Computed values

HSE06 run on Y2Mn2Ga2C (C2/m) finished: magnetic moment = 1.03 μB per atom
HLE17 run on Rb2MoOCl5 (I4mm), lattice parameters set to K2MoOCl5 values finished: magnetic moment = 0.11 μB per atom
r2SCAN run on Hg2Mn2SeTe3 (P3m1) finished: magnetic moment = 1.25 μB per atom
r2SCAN run on SnReS4 (C2/m) finished: magnetic moment = 0.44 μB per atom
r2SCAN run on NbWCo10 (P312), at 4.5 GPa finished: magnetic moment = 1.14 μB per atom
PBEsol run on Ni7Au2 (P-62m) finished: magnetic moment = 0.48 μB per atom
r2SCAN run on Mn4NiC2As (P-6m2), +1.6% (11-20) biaxial strain finished: magnetic moment = 1.44 μB per atom
HSE06 run on MnCo2Ga3 (P4/mmm) finished: magnetic moment = 0.99 μB per atom
PBEsol+SOC run on EuI2 (Pnma) finished: magnetic moment = 2.32 μB per atom
LDA run on CoCu6 (R-3m) finished: magnetic moment = 0.19 μB per atom
r2SCAN run on MnCu3Te4 (P-42m), on the lattice of MnFe3Te4 finished: magnetic moment = 0.30 μB per atom
PBEsol run on BaLaNiAsO6 (Cm) finished: magnetic moment = 0.20 μB per atom
r2SCAN+rVV10 run on MnFeCo4Ga2 (R3m), R3m chemical order, 75% hetero-pairs finished: magnetic moment = 1.24 μB per atom
LDA run on Fe3CoNi8 (Cmmm), +1.5% (001) biaxial strain finished: magnetic moment = 1.24 μB per atom
r2SCAN run on Rh7Co (I4/mmm) finished: magnetic moment = 0.00 μB per atom
OFR2 run on Mn3Co5Ni2 (P3m1) (remark: doubtful) finished: magnetic moment = 0.61 μB per atom